Simulation summary

Q: What does r2SCAN give for In2AsS (P4/mmm)?
A: The bulk elastic modulus is 72 GPa.